Simulation summary

Crystal  Symmetry  System  Functional  Remark  Eg at σ_max(r2SCAN) [eV]
ZrO2  P21/c, No. 14  baddeleyite, a < b < c, β = 99°, uniaxial tensile stress along [100]  HSE06 on r²SCAN geometries  on a coarse k-mesh that may miss the band edges  4.51